{"formula": "(110)-oriented Ca2PdAu surface", "sg": "Fm-3m", "case": "12.5 Å slab", "xc": "DFT-LDA", "vacuum work function [eV]": 3.10}
{"formula": "(100)-oriented AgAl3 surface", "sg": "Pmmn", "case": "8.7 Å slab", "xc": "vdW-DF-cx", "vacuum work function [eV]": 3.80}
{"formula": "(001)-oriented ZrNbSb surface", "sg": "I4/mmm", "case": "14.9 Å slab", "xc": "DFT (PBEsol)", "vacuum work function [eV]": 3.42}
{"formula": "Be4B (tetraberyllium boride)", "sg": "P4/nmm", "case": "(100) face, 6.7 Å slab", "xc": "BEEF-vdW", "vacuum work function [eV]": 4.89}
{"formula": "RuAgCu2", "case": "(11-20) film, about 8 Å thick", "xc": "r2SCAN meta-GGA", "remark": "doubtful", "vacuum work function [eV]": 4.27}
{"formula": "(110)-oriented ordered MgIn0.75Ga0.25 surface", "sg": "P4/mmm", "case": "4.5 Å slab", "xc": "HSE12", "remark": "doubtful", "vacuum work function [eV]": 3.85}
{"formula": "(100)-oriented SrMgSi surface", "sg": "Pnma", "case": "3.9 Å slab", "xc": "HSE06 hybrid DFT", "remark": "doubtful", "vacuum work function [eV]": 3.08}
{"formula": "TaNbPd", "sg": "P4/nmm", "case": "(100) surface, 8.2 Å film", "xc": "SCAN+rVV10", "vacuum work function [eV]": 3.97}